Computed values

rhombohedral La2AsTe (space group R-3m, rhombohedral) | PET-OMat-S (machine-learned potential) | GH 30.60 GPa | Hill-averaged Young's modulus 78.21 GPa | single-crystal elastic constant C11 98.56 GPa | single-crystal elastic constant C12 31.64 GPa | single-crystal elastic constant C13 46.15 GPa | single-crystal elastic constant C33 83.09 GPa
AuCu4In (space group P3m1) | PET-OMAD-S (machine-learned potential) | GH 31.12 GPa | Hill-averaged Young's modulus 86.06 GPa | single-crystal elastic constant C11 153.8 GPa | single-crystal elastic constant C12 117.2 GPa | single-crystal elastic constant C13 92.17 GPa | single-crystal elastic constant C33 192.0 GPa